At the DFT (r2SCAN) level, the (1 0 0) B19 WIr surface (Pmma) (4.4 Å film) shows an E_vac − E_F of 4.93 eV.